| compound | space group | measured | functional | result |
|---|---|---|---|---|
| Rb$_2$PdO$_2$ | Immm | - | r2SCAN | calculated density 5.74 g/cm3; E$_{hull}$ (compound itself excluded from the hull) -51 meV atom⁻¹; energy of cohesion 3.37 eV/atom |
| ScRh$_3$Si$_7$ | R-3c | density = 5.706 g/cm³ (from lattice constants, X-ray diffraction) | r2SCAN | calculated density 5.69 g/cm3; E$_{hull}$ (compound itself excluded from the hull) 2 meV atom⁻¹; energy of cohesion 5.48 eV/atom; density of states at the Fermi level 0.13 per eV per atom |
| NaAcGeS$_4$ | P2$_1$ | - | PBEsol | calculated density 4.05 g/cm3 |
| TlF-I | - | TlF (Pbcm): density = 8.36 g/cm³ (293 K) | optB86b-vdW | calculated density 8.67 g/cm3; E$_{hull}$ (compound itself excluded from the hull) -211 meV atom⁻¹ |